Calculated properties

With r2SCAN meta-GGA, we obtain for Sc₂NbCo₂ (Immm) a V_zz at the Sc nucleus of -2.55 ×10²¹ V/m², an asymmetry parameter η of the Sc EFG tensor of 0.62, an abs(C_Q) for Sc of 13.6 MHz, a max. NQR freq. (Sc) of 2.79 MHz, a V_zz at the Nb nucleus of 8.09 ×10²¹ V/m² and an asymmetry parameter η of the Nb EFG tensor of 0.87. Calculations on Sc₂Se₃ (P1̄) with r2SCAN meta-GGA yield an energy above the ground-state hull of 9 meV atom⁻¹, a cohesive energy of 5.09 eV per atom and a calculated density of 4.45 g/cc. Measurements on Sc2Se3 (Fddd) find a cohesive energy of 4.91 eV per atom (heats of formation). Measurements on Sc2Se3 (Sc2S3 type, orthorhombic, Fddd) find a density of 4.55 g/cm³ (298 K). Calculations on orthorhombic acetic acid (C₂H₄O₂) with HSE06 hybrid DFT yield a calculated band-gap energy of 7.08 eV. Calculations on Ac₂MgRhO₆ (P2₁/c) with r2SCAN meta-GGA yield a Drude plasma energy ħΩ_p of 0.50 eV, a Fermi velocity v_F (rms) of 0.92 ×10⁵ m/s, a ρλ of 195 ×10⁻¹⁶ Ω m², a lowest Drude plasma frequency of 0.47 eV, a largest intraband plasma frequency of 0.54 eV and a product of resistivity and electron mean free path along the most favourable axis of 171 ×10⁻¹⁶ Ω m². With HSE06 hybrid DFT, we obtain for NaAu2O4 (I41/a) a max. abs. magnetic moment per O atom (within atomic spheres) of 0.17 μB and a max. abs. magnetic moment per Au atom (within atomic spheres) of 0.12 μB. Calculations on TmCr₂Si₂ (I4/mmm) with r2SCAN meta-GGA yield a net magnetic moment excluding 4f moments of 0.00 μB per formula unit. Calculations on BaMg₂PdGa (P4/mmm) with r2SCAN meta-GGA yield an unscreened Drude ħω_p of 2.86 eV, a smallest eigenvalue of the unscreened plasma frequency tensor of 2.73 eV, a lowest plasmon excitation energy of 10.29 eV, an absorptance averaged over the solar spectrum in the opaque limit of 51 %, a VLT (10 nm film) of 20 % and a width of the hyperbolic frequency range of 0.00 eV. With r2SCAN meta-GGA, we obtain for LaMg3Zn (P21/m) a real permittivity ε′ at 633 nm of -13 and an Im(ε) at 633 nm of 21.